{"formula": "ThIr2Ge2", "sg": "#67", "case": "In on the Ge site (In_Ge) (5-fold site), site fraction 1/12", "xc": "DFT-HSE06", "density of states within about 0.4 eV of the Fermi energy [states/eV per atom]": 0.381}
{"formula": "Rh3Cu7", "sg": "#12", "case": "(1 0 0) slab, 12.9 Å slab", "xc": "HSEsol", "remark": "doubtful: it includes the strain energy of another functional's geometry", "surface energy [J/m^2]": 2.31}
{"formula": "Hf2SeTe3", "sg": "#6", "case": "two-dimensional structure, 3-layer slab", "xc": "HSE06+D3(BJ)", "remark": "doubtful", "calculated lowest direct bandgap [eV]": 0.217}
{"formula": "Sn2Si2Ge3", "sg": "#8", "case": "Sb on the Si site (Sb_Si) (site 2 of 4), site fraction 1/12", "xc": "DFT-HSE06", "calculated E_gap (HOMO-LUMO) [eV]": 0.000}
{"formula": "Cu2InAlS2Se2", "sg": "#5", "xc": "DFT-PBEsol", "direction-averaged hole mass m_h (harmonic mean) [m0]": 0.275}
{"formula": "InCdTiCl6", "sg": "P312", "case": "(11-20) surface, 9.9 Å film", "xc": "DFT-r2SCAN", "surface energy [J/m^2]": 0.17}
{"formula": "Zr2VN3", "sg": "#71", "case": "(0 1 0) slab, 6.7 Å slab", "xc": "DFT-PBEsol", "magnetization M [Bohr magnetons per atom]": 0.04}
{"formula": "CaAgAsO4", "sg": "#82", "case": "K on the Ca site (K_Ca), site fraction 1/4", "xc": "DFT-PBEsol", "total magnetic moment per cell [μ_B]": 0.983, "largest single-site spin moment (m_max) [μ_B]": 0.341}
{"formula": "RhPt4Al5", "sg": "#83", "xc": "DFT-HSE06", "density of states within about 0.4 eV of the Fermi energy [states/eV per atom]": 0.277}
{"formula": "Ca2MgIn6", "sg": "P-3m1", "case": "(11-20) surface, 9.6 Å film", "xc": "HSE12s", "density of states within about 0.2 eV of the Fermi energy [states/eV per atom]": 0.485}
{"formula": "Cs4KLiFe2F12", "sg": "#166", "case": "Ti on the Fe site (Ti_Fe), site fraction 1/4", "xc": "DFT-PBEsol", "substitutional energy [eV]": -5.30}
{"formula": "Mg5Ni3O8", "sg": "#166", "case": "neutral vacancy on the Mg sublattice (V_Mg) (site 1 of 3), supercell size: 32 atoms", "xc": "TASK", "calculated max. energy gap near E_F [eV]": 0.848, "calculated E_gap (HOMO-LUMO) [eV]": 0.054}
{"formula": "BiSeBr", "sg": "#156", "case": "two-dimensional structure, number of layers: 1", "observed": "bulk BiSeBr (Pnma): optical gap = 1.54 eV (light polarised E perpendicular to c)", "xc": "HSE06+D3", "calculated E_gap [eV]": 2.24}
{"formula": "MnAu3", "case": "slab model of the (100) surface, ca. 8 Å thick, outermost gold exchanged for palladium", "xc": "HSE12s", "density of states within about 0.2 eV of the Fermi energy [states/eV per atom]": 0.276, "spin polarisation of the electronic states near the Fermi level [%]": -7.31, "largest single-site spin moment (m_max) [μ_B]": 4.696}
{"formula": "Lu2Ge2O7", "sg": "#12", "xc": "DFT-r2SCAN", "remark": "doubtful", "direction-averaged hole mass m_h (harmonic mean) [m0]": 2.750}
{"formula": "Sr2Cu", "sg": "#139", "case": "(1 1 0) slab, 8.0 Å slab", "xc": "HISS", "density of states within about 0.2 eV of the Fermi energy [states/eV per atom]": 0.803}